formula & symmetry & experiment & method & incompressibility [GPa] \\
\hline
rock-salt LaSe & Fm-3m & bulk modulus 74 GPa & r²SCAN & 74 \\
HfSiN2O & Cc & - & SevenNet-0+D3(BJ) (machine-learned potential) & 130 \\